compound, case, theory, ¹³C Fermi contact term a [MHz], axial component b of the carbon-13 hyperfine tensor (A∥ = a + 2b) [MHz], atomic spin population (Voronoi partitioning) [electrons]
4H-SiC, "Cl_C–N_C, 4H polytype, charge -1, spin 1/2, on the hexagonal site of C and the hexagonal site of C, about C1 symmetry, nucleus: C with 4 Si at 1.84 to 1.90 Å, 1.84 Å from the atom with the most spin", PBEsol on HSE06 geometries, 25.8, 1.75, 0.032